compound & symmetry & functional & result \\
\hline
Nb2Co2Ir & P4/mbm & r²SCAN & occupation n_4d per Nb atom 4.3; occupied Nb 4d band center relative to the Fermi level -2.97 eV; occupation n_3d per Co atom 7.8; occupied Co 3d band center relative to the Fermi level -2.56 eV; occupation n_5d per Ir atom 7.9; occupied Ir 5d band center relative to the Fermi level -3.10 eV \\
ScPdPt$_{2}$ & P4/mmm & r²SCAN & occupation n_3d per Sc atom 1.8; occupied Sc 3d band center relative to the Fermi level -2.89 eV; occupation n_4d per Pd atom 9.3; occupied Pd 4d band center relative to the Fermi level -2.99 eV; occupation n_5d per Pt atom 9.0; occupied Pt 5d band center relative to the Fermi level -3.15 eV \\
C$_{13}$H$_{16}$N$_{2}$O$_{4}$ & P$\bar{1}$ & r²SCAN+rVV10 & occupation n_2p per N atom 3.5; occupied N 2p band center relative to the valence band maximum -4.27 eV \\
FePt$_{9}$Ga$_{2}$ & P4/mmm & r²SCAN & occupation n_3d per Fe atom 6.3; occupied Fe 3d band center relative to the Fermi level -4.21 eV; occupation n_5d per Pt atom 8.9; occupied Pt 5d band center relative to the Fermi level -3.54 eV; occupation n_4s per Ga atom 1.3; occupied Ga 4s band center relative to the Fermi level -6.86 eV \\
PbGeS$_{3}$ & P2$_{1}$/c & r²SCAN+rVV10 & occupation n_6s per Pb atom 1.9; occupied Pb 6s band center relative to the valence band maximum -6.64 eV; occupation n_6p per Pb atom 1.5; occupation n_4s per Ge atom 1.2; occupied Ge 4s band center relative to the valence band maximum -10.08 eV; occupation n_4p per Ge atom 2.2 \\
NaLi$_{2}$TiF$_{8}$ & P2/m & r²SCAN & occupation n_3d per Ti atom 1.7; occupied Ti 3d band center relative to the valence band maximum -2.88 eV; occupation n_2p per F atom 5.6; occupied F 2p band center relative to the valence band maximum -1.56 eV \\
Au$_{6}$InSb & P4/mmm & r²SCAN & occupation n_5d per Au atom 9.7; occupied Au 5d band center relative to the Fermi level -4.52 eV; occupation n_5s per In atom 1.3; occupied In 5s band center relative to the Fermi level -6.24 eV; occupation n_5p per In atom 2.4; occupied In 5p band center relative to the Fermi level -4.39 eV \\
SrAg$_{3}$In$_{3}$ & Pmmn & r²SCAN & occupation n_4d per Ag atom 9.8; occupied Ag 4d band center relative to the Fermi level -5.17 eV; occupation n_5s per In atom 1.4; occupied In 5s band center relative to the Fermi level -5.44 eV; occupation n_5p per In atom 2.4; occupied In 5p band center relative to the Fermi level -2.67 eV \\
C$_{10}$H$_{12}$F$_{6}$NO$_{2}$P & P$\bar{1}$ & r²SCAN+rVV10 & occupation n_2p per O atom 4.9; occupied O 2p band center relative to the valence band maximum -4.76 eV; occupation n_2p per N atom 2.9; occupied N 2p band center relative to the valence band maximum -6.64 eV; occupation n_2p per F atom 5.6; occupied F 2p band center relative to the valence band maximum -5.27 eV \\
PrCuPb & P6$_{3}$/mmc & r²SCAN & occupation n_6p per Pb atom 3.3; occupied Pb 6p band center relative to the Fermi level -2.21 eV \\
huntite-type yttrium aluminium borate & - & r²SCAN & occupation n_2p per O atom 5.0; occupied O 2p band center relative to the valence band maximum -2.98 eV \\
Sc$_{5}$Ga$_{2}$Bi$_{2}$ & Cmce & r²SCAN & occupation n_6s per Bi atom 1.7; occupied Bi 6s band center relative to the Fermi level -11.33 eV; occupation n_6p per Bi atom 4.0; occupied Bi 6p band center relative to the Fermi level -2.84 eV \\
Ru$_{3}$Ga$_{2}$Al & Cmmm & r²SCAN & occupation n_3p per Al atom 1.9; occupied Al 3p band center relative to the Fermi level -3.89 eV \\
lutetium orthoniobate & C2/m & r²SCAN & occupation n_2p per O atom 4.9; occupied O 2p band center relative to the valence band maximum -2.00 eV \\
Ba$_{3}$Zn$_{2}$Ge$_{2}$ & C2/m & r²SCAN & occupation n_4p per Ge atom 3.9; occupied Ge 4p band center relative to the Fermi level -1.67 eV \\
Ca2Fe22O33 & P1 & r²SCAN+U & occupation n_3d per Fe atom 5.8; occupied Fe 3d band center relative to the valence band maximum -6.33 eV; occupation n_2p per O atom 5.2; occupied O 2p band center relative to the valence band maximum -4.34 eV \\